Simulation summary

reaction EtCpH* → (EtCp)* + H* on Ni-terminated δ-Ni2Si(100) (axes b < a < c), EtCpH: 1-ethylcyclopentadiene by rev-vdW-DF2 (remark: this method missed its lab check) → activation barrier from the adsorbed reactant 0.83 eV, energy of the transition state relative to the gas-phase reactant -1.40 eV
AlN(10-10), with one NH2 on each top Al and one H on each top N, reaction N-AlMe(OiPr)* + H → N-Al(OiPr)(CH2)* + H2 (hydrogen abstraction by a radical; following N-H* + AlMe2(OiPr) → N-AlMe(OiPr)* + CH4; the grafted Al is bonded to one N and one NH2 of the surface), 0.93 nm² cell by transition-state theory on ωB97M-V//r2SCAN+rVV10 (remark: not checked against measurements) → log10 of the rate of crossing the barrier in s⁻¹ (from the gas at 1 Torr, per free site, 100 °C) 1.5, log10 of the rate of crossing the barrier in s⁻¹ (from the gas at 1 Torr, per free site, 200 °C) 2.2, log10 of the rate of crossing the barrier in s⁻¹ (from the gas at 1 Torr, per free site, 300 °C) 2.7, log10 of the rate of crossing the barrier in s⁻¹ (from the gas at 1 Torr, per free site, 400 °C) 3.1
alpha-quartz SiO2 (P3_221, #154), B_Si–V_O center, C1-symmetric defect with net charge +1 by PBEsol at r2SCAN's lattice → mean distance from B to 3 O neighbours (for the defect's B) 1.371 Å
Al(111) with a terrace F density of 8.2 per nm², etch step *AlF + *F → AlF2(g) (the Al is an adatom, and takes F from the terrace), 1.10 nm² slab cell by rev-vdW-DF2//r2SCAN+rVV10 (remark: not checked against measurements; other bonds change too; the initial surface has a lower form; the open-shell product is less sure) → reaction energy (to the separated products) 0.94 eV
amorphous InGaZnO_x (In/Ga/Zn molar ratio 1/3/2), O atom (neighbours Ga at 1.82 Å (which has 4 O), Ga at 1.83 Å (4 O), Zn at 2.11 Å (4 O)), pristine, quenched model 2, 1 eV broadening, energies calibrated against the measured ZnO peak by LAK with a full core hole on r2SCAN geometries (remark: such values missed their lab check; a learned potential made the glass) → onset of the O K-edge absorption (where the cross-section reaches 0.25 Mb) 532.14 eV, centroid of the O K-edge absorption (over 528 to 548 eV) 538.69 eV, peak energy of the O K-edge absorption (1st of 4 peaks) 534.5 eV, peak energy of the O K-edge absorption (2nd of 4 peaks) 536.7 eV, peak energy of the O K-edge absorption (3rd of 4 peaks) 542.7 eV, peak energy of the O K-edge absorption (4th of 4 peaks) 546.1 eV
the aqueous cleavage of the Si-O bond of Si(CH3)-O at a corner of the cage Si4O6, whose other corners bear H (a cluster model of a low-k organosilicate) by water (helped by H3PO4), 3 further explicit waters, etchant at 1 mol/L, direct path with no adduct by LC-ωPBE-D3(BJ)/SMD//B3LYP-D4 (remark: this method missed its lab check; the change with temperature is unreliable) → log10 of the Eyring rate per bond in s⁻¹ (80 °C, 1 mol/L of etchant) 0.5, log10 of the Eyring rate per bond in s⁻¹ (160 °C, 1 mol/L of etchant) 0.8
O-vacancy defect near the interface of an amorphous HfO2 film on amorphous InGaZn4O7, interface 1, depth 4.0 Å into a-InGaZn4O7, CN(In) = 1, CN(Zn) = 3, Fermi energy at the a-InGaZn4O7 VBM, molecular O2 as reference by HSE06 (remark: one site in one model; a nearby site is lower; a lower state of another sort isn't counted; not converged with the cell's size; a lower structure may be missing; not checked against measurements) → formation energy (charge +2) -1.49 eV
InP, V_In-mediated Sn_In diffusion, path: the lowest for long-range travel, charge -2 by PBEsol (remark: the same calculation in r2SCAN missed its lab check) → lowest principal value of the saddle's elastic dipole less the ground state's orientation average (positive if it expands the crystal) -1.4 eV, middle principal value of the saddle's elastic dipole less the ground state's orientation average (positive if it expands the crystal) 0.9 eV, highest principal value of the saddle's elastic dipole less the ground state's orientation average (positive if it expands the crystal) 5.6 eV
amorphous In-Ga-Zn oxide (In:Ga:Zn = 3:2:1), Ga atom (bonded to 4 O; 3.46 Å from the defect) at an O vacancy (charge +2; the missing O was bonded to 2 In and 1 Ga; nearest metals In at 2.0 Å, In at 2.4 Å, Ga at 2.6 Å, Ga at 3.0 Å and Ga at 3.4 Å) by r²SCAN (remark: such values missed their lab check; a learned potential made the glass) → quadrupole coupling C_Q of ⁷¹Ga 9.5 MHz, field-gradient asymmetry η 0.66
Al_Rh defect 4.0 Å below the Rh(110) surface by r2SCAN+rVV10 on rescaled rev-vdW-DF2 geometries (remark: the same calculation in rev-vdW-DF2 missed its lab check on pure metals) → substitution energy (Al taken from solid Al, Rh returned to solid Rh) -2.04 eV
amorphous Ga-Zn oxide (Ga:Zn = 1:1), O atom (bonded to 1 Ga and 2 Zn; 3.37 Å from the defect) at an O vacancy (charge 0; the missing O was bonded to 2 Ga and 2 Zn; nearest metals Ga at 1.4 Å, Ga at 1.6 Å, Zn at 2.3 Å, Zn at 2.8 Å and Zn at 2.9 Å) by LAK on r2SCAN geometries (remark: such values missed their lab check; a learned potential made the glass) → quadrupole coupling C_Q of ¹⁷O 3.73 MHz
am-In2O3, O atom (bonded to 3 In at 2.08 to 2.10 Å), quenched structure 4, no defects by r²SCAN (remark: such values missed their lab check; a learned potential made the glass) → quadrupole coupling C_Q of ¹⁷O 4.34 MHz, field-gradient asymmetry η 0.83
isolated Cu adatom at an Si-alloyed A-type step edge on Cu(111) (Si in alternate edge sites) by transition-state theory on r2SCAN+rVV10 (remark: this method missed its lab check on barriers; the added element's arrangement is assumed) → rate per path of descending the step by a hop (25 °C) 1.1e+07 s⁻¹, rate per path of descending the step by a hop (100 °C) 1.3e+08 s⁻¹, rate per path of descending the step by a hop (250 °C) 2.1e+09 s⁻¹, rate per path of descending the step by a hop (400 °C) 9.7e+09 s⁻¹
aqueous cleavage of the Si-O bond of Si(OH)2-O in the ring Si(OH)2O(Si(OH)2O)3 (a cluster model of SiO2) by HF, with 3 extra explicit water molecules and 1 M etchant, via an associative route by ωB97M-V/C-PCM//B3LYP-D4 (remark: this method missed its lab check) → Gibbs energy of the reactant complex relative to the separated reactants (25 °C) 13.7 kJ/mol, Gibbs energy of the first transition state relative to the separated reactants (Si-F forms and H transfer, 25 °C) 63.4 kJ/mol, Gibbs energy of the first intermediate relative to the separated reactants (adduct, 25 °C) 15.4 kJ/mol, Gibbs energy of the second intermediate relative to the separated reactants (adduct, 25 °C) 40.4 kJ/mol, Gibbs energy of the third intermediate relative to the separated reactants (adduct, 25 °C) 27.9 kJ/mol, Gibbs energy of the fourth transition state relative to the separated reactants (Si-O breaks, 25 °C) 29.6 kJ/mol
Si, Ge_Si–F_i center, trigonal C_3v center, charge q = -1 by PBEsol at r2SCAN's lattice (remark: may depend on the cell's size and k-points) → bond length F-Si (at the defect) 1.922 Å
monoclinic HfO2, C_O–H_i center, on O bonded to 3 Hf at 2.08 Å on average, magnetization 0 μB per cell at charge +3 and 1 μB per cell at charge +2, not the lowest-energy form at charge +3 by HISS (remark: it has rearranged away from the named sites; one charge is never the lowest (negative U); such values missed their lab check) → relaxation energy (charge +3, from the geometry of charge +2) 2.37 eV
amorphous ternary oxide containing indium and gallium in a mole ratio of 1 to 2, O atom (bonded to 2 In and 1 Ga at 1.83 to 2.09 Å), quenched structure 2, no defects by r2SCAN with semicore states (remark: such values missed their lab check; a learned potential made the glass) → quadrupole coupling C_Q of ¹⁷O 4.35 MHz
initially clean monoclinic ZrO2(-111) with 6.8 HCl per nm² adsorbed, 1.33 nm² slab cell by r2SCAN+rVV10 (remark: a rebuilt layer, which a real surface needn't reach) → highest occupied level of the slab (relative to vacuum) -8.10 eV, lowest unoccupied level of the slab (relative to vacuum) -4.54 eV
amorphous InGaZnO_x (In/Ga/Zn molar ratio 10/1/1), In atom (bonded to 5 O at 2.08 to 2.19 Å) (the lower in coupling of 2 such), quenched structure 4, no defects by LAK on r2SCAN geometries (remark: such values missed their lab check, which had only other elements; a learned potential made the glass; the sign means little, as η is near 1) → quadrupole coupling C_Q of ¹¹⁵In 188 MHz
gaseous Rh(O2CH), name: (formato)rhodium by ωB97X-D3(BJ) → Hirshfeld charge on the Rh atom 0.43 e, Hirshfeld charge on the formato ligand -0.43 e, Hirshfeld spin population on the Rh atom 1.87, Hirshfeld spin population on the formato ligand 0.13
CH4 on Ni/Si-terminated NiSi(111) by rev-vdW-DF2 (remark: this method missed its lab check on binding energies) → harmonic free energy of adsorption at 10 Pa (200 °C) 0.64 eV, harmonic free energy of adsorption at 10 Pa (300 °C) 0.79 eV, harmonic free energy of adsorption at 10 Pa (400 °C) 0.94 eV
W_3 on hydroxylated α-Al2O3(0001) (15.3 bridging OH nm⁻²), prior to any reaction with the substrate by r2SCAN+rVV10 (remark: this method missed its lab check; rests on an intact structure that is metastable against reacting with the surface; the flat form isn't level) → energy of the heaped or upright form less the flat-lying form 0.07 eV
dissociation of adsorbed CH3NC(CH2)NCH2 into adsorbed CH3NC(CH2)N and CH2 on the Si-terminated NiSi2(111) surface by r2SCAN+rVV10//rev-vdW-DF2 (remark: not checked against measurements) → reaction energy (each species adsorbed separately) 0.17 eV
gaseous Hf(EtCp)(NMe2)3⁺, doublet, cation of: tris(dimethylamido)(ethylcyclopentadienyl)hafnium by ωB97X-D3(BJ) → zero-point energy 10.566 eV